Computed values

DFT (r2SCAN) run on Cl4 Gd1 Li1 in I4₁/a (remark: the magnetic order is undecided) finished: net spin moment = 1.2 μ_B/atom